Simulation summary

Within LAK, Zr5Ni4Al (P4/m) (at the r2SCAN equilibrium geometry) is found to have a resistivity–mean free path product for transport along a, constant-λ approximation of 28.1 ×10⁻¹⁶ Ω m², a c-axis ρ₀λ figure of merit in the constant-mean-free-path approximation of 13.8 ×10⁻¹⁶ Ω m² and a resistivity-mean free path product ρλ in the constant-λ approximation (from the orientationally averaged conductivity) of 20.8 ×10⁻¹⁶ Ω m².
Within scalar-relativistic Hartree-Fock, an isolated neutral Ne–Ru atom pair (ΔE = E_pair − ΣE_atom, lowest electronic state identified) (remark: not checked against measurements) is found to have an interaction energy ΔE_int at 0.5 Å of 879.7 eV, an interaction energy ΔE_int at 0.6 Å of 477.2 eV, an interaction energy ΔE_int at 0.7 Å of 273.9 eV, an interaction energy ΔE_int at 0.8 Å of 168.9 eV, an interaction energy ΔE_int at 0.9 Å of 109.3 eV and an interaction energy ΔE_int at 1 Å of 71.72 eV.
the solution-phase reaction NH2OH + Si(NH2)(NHSiH3)3 → NH3 + Si(ONH2)(NHSiH3)3 (solvent: water) (1 mol dm⁻³ in pure water, undissociated forms, no explicit solvent) was studied in r2SCAN-D4/SMD//B3LYP-D4 (remark: checked against only a few measurements), where its ΔrG(25 °C) equals -42.2 kJ/mol.
Within r2SCAN+rVV10, Si-doped layered hexagonal AlN with charge-compensating cation vacancies (Si on 6.25%, vacancies on 2.08% of cation sites), layers held flat (fully relaxed, single Al44Si3N48 SQS) is found to have an effective CN of Al of 4.6, an average bond length of Al of 1.938 Å, an effective CN of Si of 4.2, an average bond length of Si of 1.816 Å, an effective CN of N of 4.5 and an average bond length of N of 1.929 Å.
SiCl3I* -> SiCl2I* + Cl* on PtSi(011) with Si termination, in the b < a < c setting was studied in harmonic transition-state theory on optB88-vdW//rev-vdW-DF2 (remark: the same calculation in rev-vdW-DF2 missed its lab check on barriers; further bonds break past the saddle), where its log10 of the forward rate coefficient in s⁻¹ at 200 °C equals 8.7, its log10 of the forward rate coefficient in s⁻¹ at 300 °C equals 9.5, its log10 of the forward rate coefficient in s⁻¹ at 400 °C equals 10.0, its base-10 logarithm of the per-site reverse rate constant in s⁻¹ at 300 °C and unit coverages equals -3.6 and its log10 of the probability of reaction per surface impingement from the gas at 300 °C equals -2.3.
An O atom (bonded to 2 In and 2 Zn; 3.46 Å from the defect) at interstitial H (charge +1; as a hydroxyl; nearest metals In at 2.6 Å, In at 2.6 Å, Zn at 2.7 Å, Zn at 2.8 Å and Zn at 3.0 Å) in a-InZnO (In:Zn = 2:1) was studied in r2SCAN (remark: such values missed their lab check; a learned potential made the glass; includes a lasting rearrangement of the glass; the sign means little, as η is near 1), where its ¹⁷O quadrupole coupling constant (C_Q) equals 1.84 MHz and its asymmetry parameter η of the electric field gradient tensor equals 0.93.
Within transition-state theory on ωB97M-V//r2SCAN+rVV10, the reaction O-H* + Ru(tmm)(CO)3 → O-Ru(CO)3(tmm·H)* (Ru(tmm)(CO)3 = tricarbonyl(trimethylenemethane)ruthenium) at a full inhibitor layer of acetylacetone (enol) (bound by Hacac + OH* → C5H7O2* + H2O; 3.6 per nm²) on amorphous Al2O3 surface with an OH density of 7.2 nm⁻² (supercell area 1.11 nm², p_gas = 10 Pa) (remark: not checked against measurements; a higher saddle may lie on the way; a surface atom is drawn up, over an unknown barrier; an unconfirmed saddle; one patch of a glass that a learned potential made; the slab has a lower form; with estimated vibrations) is found to have a log10 of the rate constant from the adsorbed state in s⁻¹ at 250 °C of -13.7.
Within r2SCAN on r2SCAN+rVV10 geometries, Ge in place of Ga at the 180° domain wall on (10-10) in wurtzite GaN (the zigzag inversion boundary IDB*, charge +1, one defect per 99 Å² of wall, wall moving held flat) (remark: not checked against measurements; uncorrected for its images' field, which can attract the wall) is found to have an activation energy of the single wall step that crosses the defect, taken in the easier direction of 3.546 eV, a migration barrier for the domain-wall step through the defect, harder direction of 3.685 eV, a maximum cumulative energy rise as the domain wall passes the defect, easier direction of 3.580 eV and an overall migration barrier of the domain wall past the defect in the harder direction of 3.685 eV.
Within PBEsol ΔSCF on r2SCAN+rVV10 geometries, a C atom (bonded to O and 2 C, and to Rh of the surface; C-O 1.36 Å, C-C 1.47 to 1.51 Å, C-surface Rh 2.16 Å) of intact adsorbed acetylacetone (enol) on clean Rh(111) (surface concentration Γ = 1.01 nm⁻²) (remark: its lab check passed, but had no case like this) is found to have a C 1s binding energy (referenced to the Fermi level, calibrated to one measured line) of 285.31 eV.
Mo lattice-matched in-plane to an Pd(110) substrate was studied in r2SCAN+rVV10 (remark: this method missed its lab check on wetting; the program warned about an electronic state; the slab's magnetism may be an artefact), where its incremental formation energy per atom of layer 1 vs. unstrained bulk metal (negative values indicate wetting) equals 0.92 eV, its layer 2 addition energy per atom, relative to the equilibrium bulk metal equals 0.06 eV, its change in surface energy on adding the first monolayer, relative to the bulk metal equals 1.38 J m⁻², its first-layer binding energy per atom with respect to isolated gas-phase atoms (positive if bound) equals 5.07 eV and its energy per atom to bury the first monolayer beneath the top substrate layer equals -0.92 eV.
a ferroelectric o-phase (Pca21) ZrO2 (001) layer between two grounded Rh (111) contacts (8 cation layers, mismatch taken up by straining the fcc Rh, abrupt interfaces, no domain walls, P = 0 taken at cubic fluorite) was studied in LDA on r2SCAN+rVV10 geometries (remark: the same calculation in HSE06 missed its lab check), where its n-type SBH (polarization away from the interface) equals 1.73 eV, its n-type Schottky barrier with polarisation pointing towards the interface equals 2.06 eV, its p-type Schottky barrier with polarisation pointing away from the interface equals 2.08 eV and its hole barrier Φh at the interface with positive bound polarization charge equals 1.75 eV.
Within HSE06 (relaxed in HSE06), F on O's site in amorphous In-Zn oxide (In:Zn = 1:1) (at an O site originally bonded to Zn at 1.96 Å, In at 2.02 Å, In at 2.14 Å, Fermi level at the conduction band minimum, against ½F2 and ½O2) (remark: a learned potential made the glass; not checked against measurements; one site in one model) is found to have a charged-state formation energy (q = +1) of -1.45 eV and a charged-state formation energy (q = -1) of 0.42 eV.
Within LAK on r2SCAN geometries, a Zn atom (neighbours O at 1.92, 1.92, 1.96 and 2.00 Å; nearest metal Zn at 2.80 Å; 2.57 Å from the defect) at an O vacancy (charge +1; the missing O was bonded to 2 In, 1 Ga and 1 Zn; nearest metals In at 1.7 Å, Ga at 1.8 Å, Zn at 2.6 Å, In at 2.6 Å and Ga at 3.7 Å) in In-Ga-Zn oxide (amorphous, 1:3:2 metal atomic ratio) (remark: a learned potential made the glass; this form is never the stable one in HSE06) is found to have a site-projected s spin magnetisation (PAW sphere) of -0.003 electrons, a p-projected spin density integrated over the atomic PAW sphere of -0.003 electrons and an on-site d spin population (PAW sphere) of 0.005 electrons.
An O atom (bonded to 2 Ga and 1 Zn at 1.86 to 1.93 Å) in amorphous Ga-Zn oxide (Ga:Zn = 1:1) (defect-free, quenched sample 2) was studied in r2SCAN (remark: such values missed their lab check; a learned potential made the glass), where its ¹⁷O quadrupole coupling constant (C_Q) equals 4.81 MHz and its asymmetry parameter η of the electric field gradient tensor equals 0.45.
The etch step (*Ge)2(*GeF)SiF + HF(g) → (*Ge)2SiF2 + *GeHF (HF breaking the Si-Ge dimer bond; Ge in place of three of the site's Si neighbours) on Si(100)-(2×1):F with one F on each dimer atom (cell area 1.18 nm²) was studied in RPBE//r2SCAN+rVV10 (remark: r2SCAN+rVV10 missed its lab check on barriers), where its ΔE‡ relative to the adsorbed state equals 1.32 eV, its energy of the transition state relative to the isolated reactants equals 1.28 eV and its Eb,rev equals 2.13 eV.
Within HSE06, chlorine on a lattice site in diamond (C) (charge 0, spin 3/2, about C2v symmetry, nucleus: C with 4 C at 1.51 to 1.58 Å, 3.2 Å from the atom with the most spin, mean of 4 alike) (remark: the ground state is unsure) is found to have a ¹³C hyperfine tensor eigenvalue with the smallest absolute value of 7.32 MHz, a middle principal component of the carbon-13 HFC tensor (ordered by magnitude) of 7.76 MHz, an A(¹³C) principal value (largest in magnitude) of 8.96 MHz and a core contribution to A_iso(¹³C) of 0.65 MHz.